Computed values

ZrTa5Pd2Zn4 in I4/mmm
functional: PET-MAD-S 1.6 (machine-learned potential)
remark: doubtful: the cell and its end members may not have kept one structure
ΔH_mix relative to Zr3PdZn2 (P4/mmm) and Ta3PdZn2 (P4/mmm): 7.222 meV atom⁻¹